Calculated properties

YIrPdIn (F-43m) | r2SCAN meta-GGA (remark: metallic, and in good metals electrons carry most of the heat) | K/G: 5.35 | longitudinal wave velocity: 3.92 km s⁻¹ | transverse speed of sound: 1.52 km s⁻¹ | mean acoustic wave velocity: 1.72 km s⁻¹ | Debye temp.: 193 K | lower limit of lattice thermal conductivity: 0.55 W/(m·K)
C7H6CuN5 (P21) | r²SCAN+rVV10 | K/G: 3.81 | longitudinal wave velocity: 3.97 km s⁻¹ | transverse speed of sound: 1.75 km s⁻¹ | mean acoustic wave velocity: 1.97 km s⁻¹ | Debye temp.: 272 K | lower limit of lattice thermal conductivity: 0.89 W/(m·K)
InAg₂SbS₄ (Pmn2₁) | r²SCAN+rVV10 | K/G: 3.14 | longitudinal wave velocity: 3.54 km s⁻¹ | transverse speed of sound: 1.67 km s⁻¹ | mean acoustic wave velocity: 1.88 km s⁻¹ | Debye temp.: 195 K | lower limit of lattice thermal conductivity: 0.46 W/(m·K)
Ti2SbSe2 (R-3m) | r²SCAN+rVV10 (remark: metallic, and in good metals electrons carry most of the heat) | K/G: 1.96 | longitudinal wave velocity: 3.55 km s⁻¹ | transverse speed of sound: 1.95 km s⁻¹ | mean acoustic wave velocity: 2.18 km s⁻¹ | Debye temp.: 230 K | lower limit of lattice thermal conductivity: 0.52 W/(m·K)
ZnCuRu₂Sc₄ (R3̄m) | r2SCAN meta-GGA (remark: metallic, and in good metals electrons carry most of the heat) | K/G: 2.76 | longitudinal wave velocity: 5.35 km s⁻¹ | transverse speed of sound: 2.64 km s⁻¹ | mean acoustic wave velocity: 2.96 km s⁻¹ | Debye temp.: 344 K | lower limit of lattice thermal conductivity: 0.90 W/(m·K)
C14H8N2O2 (P21/c) | r²SCAN+rVV10 | K/G: 2.04 | longitudinal wave velocity: 3.64 km s⁻¹ | transverse speed of sound: 1.98 km s⁻¹ | mean acoustic wave velocity: 2.21 km s⁻¹ | Debye temp.: 308 K | lower limit of lattice thermal conductivity: 0.93 W/(m·K)
Au₄Sr₃Ba (Im3̄m) | r2SCAN meta-GGA (remark: metallic, and in good metals electrons carry most of the heat) | K/G: 2.29 | longitudinal wave velocity: 2.77 km s⁻¹ | transverse speed of sound: 1.45 km s⁻¹ | mean acoustic wave velocity: 1.62 km s⁻¹ | Debye temp.: 158 K | lower limit of lattice thermal conductivity: 0.34 W/(m·K)
Ca2Rh2O7 (Fd-3m) | r2SCAN meta-GGA (remark: metallic, and in good metals electrons carry most of the heat) | K/G: 2.03 | longitudinal wave velocity: 7.32 km s⁻¹ | transverse speed of sound: 3.99 km s⁻¹ | mean acoustic wave velocity: 4.45 km s⁻¹ | Debye temp.: 579 K | lower limit of lattice thermal conductivity: 1.6 W/(m·K)